Compound	Space group	Functional	Remark	Energy of formation [eV/atom]	experiment
Ba₃Hf₃Al₂As₂	P-4m2, tetragonal	r²SCAN+rVV10	doubtful: it includes the strain energy of another functional's geometry	0.04	-
Au₂P₃	C2/m, monoclinic	PET-OMat-S (machine-learned potential)	-	-0.15	formation enthalpy -24.1 kcal/mol, or -0.209 eV/atom (single crystal, 298 K)
Hf₂GeTiO₈	C222, orthorhombic	GGA-PBEsol	-	-2.92	-
SnSb	F-43m	r²SCAN	-	0.24	-
Co₃Cu₃Sn₂	Amm2, orthorhombic	GGA-PBEsol	-	0.04	-
wurtzite zinc(II) selenide	-	GGA-PBE	-	-0.70	ZnSe (F-43m): formation enthalpy -163 kJ/mol
Fe3CoB2	Fmm2	PET-OMat-S (machine-learned potential)	-	-0.30	-
ordered Mg₀.₇₅Zn₀.₂₅O	Cmmm, orthorhombic	r²SCAN	doubtful: it includes the strain energy of another functional's geometry	-2.67	-
Pb2Sn2S3Se	R3m	GGA-PBE	-	-0.48	-
NbVTi₂Si₄	Pmmm, orthorhombic	GGA-PBE	doubtful: it includes the strain energy of another functional's geometry	-0.42	-
Rb₂AuCuO₂	C2/m, monoclinic	GGA-PBE	-	-0.89	-
NbSi7C4Ge4	P3m1	LDA	doubtful: it includes the strain energy of another functional's geometry	0.17	-
HfZrN	Pm, monoclinic	optB88-vdW	doubtful: it includes the strain energy of another functional's geometry	-1.43	-
ScYN₂	P3m1, trigonal	GGA-PBE	-	-1.66	-
BiGaSe₂Te	R3m, rhombohedral	r²SCAN+D3(BJ)	-	-0.36	-
AlScO3	P3m1	GGA-PBE	doubtful: it includes the strain energy of another functional's geometry	-3.10	-